DFT results

[HSE06] MgY3C (magnesium yttrium carbide) (Pm-3m, cubic), uniaxially strained by +1% along [110]: electronic DOS in a window of about ±0.2 eV centered on the Fermi energy = 0.931 states/eV per atom, ΔE vs. the undeformed cell = 0.889 meV/atom, uniaxial tensile stress (negative in compression) = 1.115 GPa
[PBEsol+D3+SOC] Ba2Al intermetallic (I4/mmm, tetragonal): electronic DOS in a window of about ±0.2 eV centered on the Fermi energy = 0.749 states/eV per atom, ⟨v_F⟩ = 4.501 10⁵ m/s